First-principles data

| compound | space group | system | functional | computed band gap with all the K removed [eV] |
|---|---|---|---|---|
| K3W4O12 (potassium tungsten oxide) | P4/mmm | element: K | r2SCAN | 0.94 |